First-principles data

[rev-vdW-DF2] Ta8Pt in I4/mmm, neutral Ta-site vacancy (14-fold site), supercell size: 27 atoms, chemical potential limit: Ta-rich (remark: doubtful: it includes the strain energy of another functional's geometry): E_f = 3.21 eV